Calculated properties

DFT (r2SCAN) run on BaAuO₂ (C2/m) finished: average distance between Au and its 2 nearest neighbours = 2.020 Å
DFT (PBEsol) run on AgAuAs₂O₄ (Pm) finished: average distance between Au and its 2 nearest neighbours = 2.051 Å, average distance between Ag and its 2 nearest neighbours = 2.123 Å